Computed values

trigonal Pb2Si4CGe5 (P3m1), on the lattice of Sn2Si4CGe5
functional: PBEsol
density of states within about 0.4 eV of the Fermi energy: 0.200 states/eV per atom

HfZrSi3Ge (Cm), on the lattice of HfTiSi3Ge
functional: r2SCAN
density of states within about 0.4 eV of the Fermi energy: 0.242 states/eV per atom

half-Heusler LuPtBi
functional: r2SCAN
remark: without LO-TO splitting
highest-frequency Γ mode without LO–TO splitting: 127 cm-1

trigonal ordered Sn0.25Si0.75 (P3m1)
functional: HSE06
computed band gap: 0.6 eV